DFT results

CuCd2GaS4 (Cm) was studied in DFT (r2SCAN), where its magnetic moment equals 0.00 μB per atom.